wurtzite GaN in P63mc, interstitial H, charge +1 / r2SCAN (remark: rough, as an atom is too loosely held to be harmonic) / H–N stretching force constant for the nearest N atom 40.3 eV/Å² / H–Ga stretching force constant for the nearest Ga atom 1.6 eV/Å² / k_stretch(H–Ga) for the 2nd–4th closest Ga atoms to H 1.2 eV/Å²
Al4Ca in I4/mmm, (100) top surface, current along [010], single crystal with fully diffuse surfaces / r²SCAN + a Boltzmann size-effect model (remark: not checked against measurements; its bulk resistivity comes from a calculation that missed its lab check) / thin-film resistivity at 295 K and 5 nm thickness 33.8 micro-ohm cm / thin-film resistivity at 295 K and 10 nm thickness 25.9 micro-ohm cm / thin-film resistivity at 295 K and 20 nm thickness 21.8 micro-ohm cm